formula  symmetry  case  method  remark  result
ScYN2  P2/m, #10  P_N (site 2 of 4), 1 out of 12  r2SCAN meta-GGA  -  cell parameter a 5.877 Å; unit-cell parameter b 3.369 Å; cell length c 8.289 Å; mean distance between the dopant and its 6 nearest neighbours 2.518 Å; ΔV_atom/V_atom 4.808 %
MoCr5ZrP4  Amm2, #38  -  SevenNet-l3i5 (machine-learned potential)  -  Debye temperature Θ_D from the average sound velocity 427.5 K
IrTi2Zr  Ama2, #40  -  r2SCAN meta-GGA  doubtful  electronic density of states near the Fermi level (within about 0.4 eV) 1.252 states/eV per atom
Ni5AlSe2  I4/mmm  sheet, 2 layers  DFT-LDA  -  computed bandgap energy 0.00 eV
HfS2  -  Ti_Hf in a sheet, with 25% titanium  sX-LDA  -  VBM depth below vacuum 6.70 eV
cubic TiSrO3  -  Ir_Ti, 1 out of 8  PET-OMat-S (machine-learned potential)  -  substitution energy E_sub 7.50 eV
PtCoF6  R-3, #148  (10-10) slab, slab thickness = 7.2 Å  HISS  -  computed bandgap energy 0.90 eV
CaLa2ZrO6  R-3  (10-10) surface, 3.4 Å film  r2SCAN+D3(BJ)-ATM  -  electron affinity 1.38 eV
Pt9Zn2In  P4/mmm  neutral Pt vacancy (site 2 of 4), 24-atom cell, from the pure elements  r2SCAN+SOC  doubtful: it includes the strain energy of another functional's geometry  E_form 1.18 eV
Cr2Ag2O7  P-1, #2  Mg_Ag (5-fold site), 1 out of 8  HSE06 hybrid DFT  -  computed gap between the highest occupied and lowest unoccupied levels 1.543 eV; total spin moment m_s of the cell 1 μ_B; largest atomic spin magnetic moment 0.965 μ_B
orthorhombic Cu2GeSe3  Imm2  Al substituting for Ge, 1 in 5  DFT (PBEsol)  doubtful: it relaxed to a cell whose proportions differ from the given one's by over 8%  electronic density of states near the Fermi level (within about 0.4 eV) 0.245 states/eV per atom
Sc2S  P6_3mc, #186  N_i (q = 0), supercell of 24 atoms, under scandium-rich conditions  SevenNet-l3i5 (machine-learned potential)  -  E_form -4.13 eV